Calculated properties

Crystal & Symmetry & Case & Functional & E$_{vac}$ − E$_{F}$ [eV] \\
\hline
Mg$_{2}$PtSn & P6$_{3}$/mmc & (0001) slab, 12.6 Å thin film & rMS-RPBEl & 2.6 \\
Pt$_{4}$NiAu & P4/mmm & (110) slab, 7.8 Å thin film & DFT (r2SCAN) & 5.4 \\
LaNiCuGa & R3m & (11$\bar{2}$0) slab, 6.3 Å thin film & hybrid DFT (HSE06) & 3.4 \\
ordered IrIn$_{0.5}$Ga$_{0.5}$ & P4/mmm & (110) slab, 6.3 Å thin film & DFT (PBEsol) & 4.8 \\